BiAlO<sub>3</sub> (Cm, No. 8) was studied in rev-vdW-DF2, where its mean atomic volume equals 12 Å3/atom.